Computed values

ωB97M-V//r²SCAN+rVV10 predicts that the reaction H* + H* → H2(g) (recombinative desorption; both atoms leave one Ge atom) with both atoms from the first of two neighbouring top atoms that aren't dimerised (GeH-H and GeH-H) on H-covered Si(001)-2×1, with its top two layers of Ge (in-plane supercell area 2.36 nm²) (remark: r2SCAN+rVV10 missed its lab check on barriers) has a barrier height of 1.82 eV and a reverse barrier height with respect to the products in their adsorbed state of 0.62 eV.
PBEsol ΔSCF on r²SCAN+rVV10 geometries gives a Cl atom (in ClMoO2; bonded to Mo) of the adsorbed product of the step MoO2Cl2 → MoO2Cl* + Cl* on clean Cu(111) surface (adsorbed at a surface density of 1.14 × 10¹⁴ per cm²) (remark: not checked against measurements; the product may have lower forms) a Cl 2p3/2 core-electron binding energy shift (ΔCEBE) relative to Cl bound to Mo in an isolated MoO2Cl2 molecule once the adsorbate-free substrate's work function is added of -3.12 eV.
scalar-relativistic r²SCAN predicts that the isolated neutral Ni–Zn diatomic system (lowest state found, E_int/V_nn, with V_nn the nuclear repulsion energy) (remark: not checked against measurements) has a screening function φ(1.2 Å) of 0.00337, a screening function φ(1.3 Å) of 0.00224, a screening function φ(1.4 Å) of 0.00146, a screening function φ(1.5 Å) of 0.000931, a screening function φ(1.6 Å) of 0.000574 and a screening function φ(1.8 Å) of 0.000155.
B2GP-PLYP-D3(BJ)//ωB97X-D3(BJ) predicts that the gas-phase dissociative electron attachment e⁻ + BCl2(acac) → BCl(acac)⁻ + Cl (acac: acetylacetonato) (remark: not checked against measurements) has a minimum energy thermochemically required for the reaction at 0 K of 3.00 eV.
r²SCAN with semicore states gives an O atom (bonded to 1 Ga and 2 Zn at 1.82 to 1.96 Å) in amorphous InGaZnO4 (cooled at 3 K/ps) (defect-free, quenched sample 1) (remark: such values missed their lab check; a learned potential made the glass) a ¹⁷O quadrupole coupling constant (C_Q) of -4.35 MHz.
r²SCAN + Boltzmann transport with a constant relaxation time predicts that NiTe in R-3m (r2SCAN structure) (remark: this method missed its lab check on Hall coefficients for a constant mean free path; without dispersion, so weakly bound layers or chains may lie too far apart) has an ordinary low-field Hall coefficient R_H for B ∥ a at 295 K (negative for electrons) of 1.44 ×10⁻¹⁰ m³/C, an initial slope dρ_H/dB of the ordinary Hall resistivity at 295 K for B ∥ c (negative if electron-like) of 2.92 ×10⁻¹⁰ m³/C and a directional mean of the ordinary Hall coefficient for ω_cτ ≪ 1 at 295 K (R_H < 0 for electrons) of 1.93 ×10⁻¹⁰ m³/C.
harmonic transition-state theory on optB88-vdW//rev-vdW-DF2 gives SiH2CH2CHCH2(a) → CH2CHCH2(a) + SiH2(a), CoSi(100), Co/Si termination (remark: the same calculation in rev-vdW-DF2 missed its lab check on barriers) a log10 of the forward rate coefficient in s⁻¹ at 200 °C of 2.0, a log10 of the forward rate coefficient in s⁻¹ at 300 °C of 3.8, a log10 of the forward rate coefficient in s⁻¹ at 400 °C of 5.1 and a log10 of the reverse reaction rate per site in s⁻¹ at unit coverages and 300 °C of 6.3.
HSE06-D3(BJ)//r²SCAN+rVV10 gives a neutral Sn atom on Si's site in H/Si(001)-(2×1) with ε∥ = +3.0% (in-plane supercell area 2.51 nm²) (remark: r2SCAN+rVV10 missed its lab check) an E_seg, 9th → 6th layer (negative if favorable) of -0.01 eV.
ωB97X-D3(BJ) gives gaseous Zr(MeCp)(OMe)⁺ (doublet, cation of: methoxo(methylcyclopentadienyl)zirconium) a ZPE of 4.187 eV.
ωB97M-V/C-PCM//B3LYP-D4 with no outer waters and a literature proton hydration energy predicts that the loss of H⁺ from [AsO2(HO2)(OH)]⁻ to give [AsO3(HO2)]²⁻ in aqueous solution (ligand, in any protonation state: peroxide) (remark: the same calculation in ωB97M-V/SMD missed its lab check) has a −log₁₀ K_a (T = 25 °C) of 14.2.
PBE0-D3(BJ)//ωB97X-D3(BJ) predicts that gaseous ReF3 (name: rhenium trifluoride) (remark: not checked against measurements) has an ionization energy without geometry relaxation of 8.93 eV, an adiabatic ionisation energy of 8.81 eV, a vertical EA of 0.88 eV, an adiabatic electron affinity E_ea of 1.83 eV and a vertical detachment energy (VDE) of the anion of 2.11 eV.
r2SCAN gives an O atom (bonded to 4 In; 3.17 Å from the defect) at interstitial H (charge +1; as a hydroxyl; nearest metals Zn at 2.4 Å, Ga at 2.5 Å, In at 2.6 Å, In at 2.7 Å and In at 2.7 Å) in amorphous In-Ga-Zn-O (In:Ga:Zn = 2:1:1) (remark: such values missed their lab check; a learned potential made the glass) a ¹⁷O quadrupole coupling constant (C_Q) of -1.52 MHz and an EFG asymmetry parameter η of 0.81.